Simulation summary

At the DFT (r2SCAN) level, O-doped cubic BN (F-43m) with 1.56% of the N sites substituted (1.3×10²¹ cm⁻³) (without spin-orbit coupling, periodic arrangement of neutral dopant atoms, undoped bulk r2SCAN cell dimensions) (remark: not checked against measurements; the mass is rough, as the band is strongly mixed) shows a carrier group velocity at the Fermi surface divided by that of the pristine host band, corrected for the array's zone folding of 0.97.
According to LAK on r2SCAN geometries, Al-doped wurtzite CdSe (P6₃mc) with Al on 1.39% of the Cd sites (2.4×10²⁰ cm⁻³) (neutral dopant repeated periodically, cell clamped at the dopant-free r2SCAN+rVV10 lattice, SO coupling ignored) (remark: not checked against measurements) has a carrier group velocity at the Fermi surface divided by that of the pristine host band, corrected for the array's zone folding of 1, a spectral weight retained by the unfolded band at EF of 98 %, a contribution of aluminum orbitals to the band on the Fermi surface (FS) of 0.7 % and a host band weight on the substitution site before doping (at the Fermi surface) of 0.7 %.
At the LAK on r2SCAN geometries level, Ge-doped MgZnO2 (Pmc2₁) with 3.12% of the Mg sites replaced by Ge (6.6×10²⁰ cm⁻³) (atomically ordered alloy, neutral dopants on a regular lattice, r2SCAN cell of the dopant-free crystal, SOC off) (remark: not checked against measurements) shows a conduction-band velocity normalised to the undoped value, after correction for supercell folding, at the energy to which one electron per dopant would fill the band of 0.93, a spectral weight of the unfolded conduction band at the level corresponding to one electron per dopant of 88 %, a Ge contribution to the conduction band at the energy reached by filling it with one electron per dopant of 2.4 % and a site-projected conduction-band weight (replaced atom, before doping, at the level reached with one electron per dopant) of 0.3 %.
According to DFT (r2SCAN), BP:Si (F-43m, [Si] = 1.3×10²¹ cm⁻³, 3.12% of the B sublattice) (without spin-orbit coupling, periodic arrangement of neutral dopant atoms, undoped bulk r2SCAN cell dimensions) (remark: not checked against measurements) has a carrier group velocity at the Fermi surface divided by that of the pristine host band, corrected for the array's zone folding of 0.98, a spectral weight retained by the unfolded band at EF of 96 %, a contribution of silicon orbitals to the band on the Fermi surface (FS) of 3.7 % and a host band weight on the substitution site before doping (at the Fermi surface) of 1.2 %.
At the DFT (r2SCAN) level, InGaZnO4 (R3m) containing 1.4×10²¹ cm⁻³ of La_In defects (11.1% of In sites) (crystal with separate Ga and Zn layers, neutral dopants in a periodic supercell, undoped r2SCAN lattice parameters, without SOC) (remark: not checked against measurements) shows a conduction-band velocity normalised to the undoped value, after correction for supercell folding, at the energy to which one electron per dopant would fill the band of 1.01, a spectral weight of the unfolded conduction band at the level corresponding to one electron per dopant of 94 %, a La contribution to the conduction band at the energy reached by filling it with one electron per dopant of 0.4 % and a site-projected conduction-band weight (replaced atom, before doping, at the level reached with one electron per dopant) of 3.0 %.
According to HSE06 on r2SCAN geometries, Zn2SnO4 (P4122) doped with 3.1×10^21 cm^-3 Si on Sn sites (25% substitution) (without spin-orbit coupling, periodic arrangement of neutral dopant atoms, undoped bulk r2SCAN cell dimensions) (remark: not checked against measurements) has a conduction-band velocity normalised to the undoped value, after correction for supercell folding, at the energy to which one electron per dopant would fill the band of 0.99, a spectral weight of the unfolded conduction band at the level corresponding to one electron per dopant of 93 %, a Si contribution to the conduction band at the energy reached by filling it with one electron per dopant of 1.3 % and a site-projected conduction-band weight (replaced atom, before doping, at the level reached with one electron per dopant) of 6.1 %.
According to TASK on r2SCAN geometries, Zn2SnO4 (P4122) doped with 3.1×10^21 cm^-3 Ta on Zn sites (12.5% substitution) (ordered neutral dopants, site CN = 6 (O neighbors), undoped-host lattice (r2SCAN), site sym. 1, w/o SOC) (remark: not checked against measurements; its carriers are neither clearly free nor bound) has a conduction-band velocity normalised to the undoped value, after correction for supercell folding, at the energy to which one electron per dopant would fill the band of 0.86, a spectral weight of the unfolded conduction band at the level corresponding to one electron per dopant of 63 %, a Ta contribution to the conduction band at the energy reached by filling it with one electron per dopant of 11 % and a site-projected conduction-band weight (replaced atom, before doping, at the level reached with one electron per dopant) of 1.6 %.
At the TASK on r2SCAN+rVV10 geometries level, tantalum-doped 2H-MoS2 (P63/mmc) at a doping level of 5.8×10²⁰ atoms/cm³ (3.12% Mo-site substitution) (bulk layered material, ordered neutral dopants, lattice constants fixed at pristine r2SCAN+rVV10 values, SOC neglected) (remark: not checked against measurements) shows a carrier group velocity at the Fermi surface divided by that of the pristine host band, corrected for the array's zone folding of 0.98, a spectral weight retained by the unfolded band at EF of 83 %, a contribution of tantalum orbitals to the band on the Fermi surface (FS) of 4.3 % and a host band weight on the substitution site before doping (at the Fermi surface) of 2.1 %.
According to DFT (r2SCAN), S_P-doped InAlP2 (P-4m2) at 1.56% site fraction, 3.4×10²⁰ S/cm³ (atomically ordered alloy, neutral dopants on a regular lattice, r2SCAN cell of the dopant-free crystal, SOC off) (remark: not checked against measurements) has a carrier group velocity at the Fermi surface divided by that of the pristine host band, corrected for the array's zone folding of 0.98, a spectral weight retained by the unfolded band at EF of 89 %, a contribution of sulfur orbitals to the band on the Fermi surface (FS) of 3.1 % and a host band weight on the substitution site before doping (at the Fermi surface) of 0.6 %.
At the DFT (r2SCAN) level, C-substituted Si3Ge (P-4m2, 1.56% of Ge atoms replaced, dopant density 1.9×10²⁰ cm⁻³) (atomically ordered alloy, neutral dopants on a regular lattice, r2SCAN cell of the dopant-free crystal, SOC off) (remark: not checked against measurements) shows a conduction-band velocity normalised to the undoped value, after correction for supercell folding, at the energy to which one electron per dopant would fill the band of 0.99, a spectral weight of the unfolded conduction band at the level corresponding to one electron per dopant of 98 %, a C contribution to the conduction band at the energy reached by filling it with one electron per dopant of 0.5 % and a site-projected conduction-band weight (replaced atom, before doping, at the level reached with one electron per dopant) of 0.6 %.
At the LAK on r2SCAN geometries level, Sb-doped GaAs (F-43m, 3.4×10²⁰ cm⁻³, 1.56% of As sites substituted) (without spin-orbit coupling, periodic arrangement of neutral dopant atoms, undoped bulk r2SCAN cell dimensions) (remark: not checked against measurements) shows a conduction-band velocity normalised to the undoped value, after correction for supercell folding, at the energy to which one electron per dopant would fill the band of 1, a spectral weight of the unfolded conduction band at the level corresponding to one electron per dopant of 99 %, a Sb contribution to the conduction band at the energy reached by filling it with one electron per dopant of 0.4 % and a site-projected conduction-band weight (replaced atom, before doping, at the level reached with one electron per dopant) of 0.6 %.
At the TASK on r2SCAN geometries level, C-substituted Si3Ge (P-4m2, 0.521% of Si atoms replaced, dopant density 1.9×10²⁰ cm⁻³) (ordered alloy, neutral dopants in periodic images, 4 Si neighbours, cell of undoped host at r2SCAN, -42m, no SOC) (remark: not checked against measurements; another form is close in energy, and other methods may prefer it) shows a conduction-band velocity normalised to the undoped value, after correction for supercell folding, at the energy to which one electron per dopant would fill the band of 1.01, a spectral weight of the unfolded conduction band at the level corresponding to one electron per dopant of 98 %, a C contribution to the conduction band at the energy reached by filling it with one electron per dopant of 0.1 % and a site-projected conduction-band weight (replaced atom, before doping, at the level reached with one electron per dopant) of 0.2 %.
At the r2SCAN on r2SCAN+rVV10 geometries level, niobium-doped 2H-MoTe2 (P63/mmc) at a doping level of 2.6×10²⁰ atoms/cm³ (2% Mo-site substitution) (bulk layered material, ordered neutral dopants, lattice constants fixed at pristine r2SCAN+rVV10 values, SOC neglected) (remark: not checked against measurements) shows a carrier group velocity at the Fermi surface divided by that of the pristine host band, corrected for the array's zone folding of 0.95, a spectral weight retained by the unfolded band at EF of 83 %, a contribution of niobium orbitals to the band on the Fermi surface (FS) of 3.8 % and a host band weight on the substitution site before doping (at the Fermi surface) of 1.4 %.
According to TASK on r2SCAN geometries, Cd-doped GaAlAs2 (P-4m2, 1.4×10²¹ cm⁻³, 12.5% of Al sites substituted) (atomically ordered alloy, neutral dopants on a regular lattice, r2SCAN cell of the dopant-free crystal, SOC off) (remark: not checked against measurements; the mass is rough, as the band is strongly mixed) has a carrier group velocity at the Fermi surface divided by that of the pristine host band, corrected for the array's zone folding of 0.95.
According to LAK on r2SCAN geometries, Zn2SnO4 (P4122) with Sb on 12.5% of the Sn sites (1.5×10²¹ cm⁻³) (periodic array of neutral dopants, at the undoped r2SCAN lattice, no spin-orbit coupling) (remark: not checked against measurements) has a carrier group velocity at the Fermi surface divided by that of the pristine host band, corrected for the array's zone folding of 1, a spectral weight retained by the unfolded band at EF of 95 %, a contribution of antimony orbitals to the band on the Fermi surface (FS) of 8.5 % and a host band weight on the substitution site before doping (at the Fermi surface) of 2.8 %.
At the DFT (r2SCAN) level, Al_Ga-substituted α-Ga2O3 (R-3c) at an Al fraction of 1.56% on the Ga site, 6.5×10²⁰ cm⁻³ (without spin-orbit coupling, periodic arrangement of neutral dopant atoms, undoped bulk r2SCAN cell dimensions) (remark: not checked against measurements) shows a conduction-band velocity normalised to the undoped value, after correction for supercell folding, at the energy to which one electron per dopant would fill the band of 0.99, a spectral weight of the unfolded conduction band at the level corresponding to one electron per dopant of 100 %, an Al contribution to the conduction band at the energy reached by filling it with one electron per dopant of 0.2 % and a site-projected conduction-band weight (replaced atom, before doping, at the level reached with one electron per dopant) of 0.8 %.